With r2SCAN+D3(BJ)-ATM, we obtain for Cd3HgS3Te in Cm an average volume per atom of 27.4 Å³ per atom.